Calculated properties

r2SCAN+rVV10 predicts that Ba3WN3 in P63/m has a reflectivity for light of wavelength 450 nm of 28 %, a reflectivity for light of wavelength 550 nm of 22 %, a reflectivity for light of wavelength 633 nm of 20 % and a reflectivity for light of wavelength 650 nm of 20 %.
r2SCAN predicts that SrAg2Ga2 in I4/mmm has a reflectivity for light of wavelength 450 nm of 67 %, a reflectivity for light of wavelength 550 nm of 62 %, a reflectivity for light of wavelength 633 nm of 68 % and a reflectivity for light of wavelength 650 nm of 69 %.
r2SCAN predicts that Ba2AuIn7 in P4mm has a reflectivity for light of wavelength 450 nm of 60 %, a reflectivity for light of wavelength 550 nm of 59 %, a reflectivity for light of wavelength 633 nm of 59 % and a reflectivity for light of wavelength 650 nm of 59 %.
r2SCAN+rVV10 predicts that SrAs2 in P21/m has a reflectivity for light of wavelength 450 nm of 36 %, a reflectivity for light of wavelength 550 nm of 35 %, a reflectivity for light of wavelength 633 nm of 38 % and a reflectivity for light of wavelength 650 nm of 39 %.
r2SCAN+rVV10 gives KMnTe2 in I-4m2 a reflectivity for light of wavelength 450 nm of 21 %, a reflectivity for light of wavelength 550 nm of 14 %, a reflectivity for light of wavelength 633 nm of 6 % and a reflectivity for light of wavelength 650 nm of 5 %.
r2SCAN predicts that Zr5TiPd4 in P4/mmm has a reflectivity for light of wavelength 450 nm of 42 %, a reflectivity for light of wavelength 550 nm of 56 %, a reflectivity for light of wavelength 633 nm of 64 % and a reflectivity for light of wavelength 650 nm of 65 %.
r2SCAN gives HfNbRh6 in P-6m2 a reflectivity for light of wavelength 450 nm of 66 %, a reflectivity for light of wavelength 550 nm of 61 %, a reflectivity for light of wavelength 633 nm of 58 % and a reflectivity for light of wavelength 650 nm of 58 %.
r2SCAN gives BaAuAl2 in Cmcm a reflectivity for light of wavelength 450 nm of 43 %, a reflectivity for light of wavelength 550 nm of 45 %, a reflectivity for light of wavelength 633 nm of 48 % and a reflectivity for light of wavelength 650 nm of 48 %.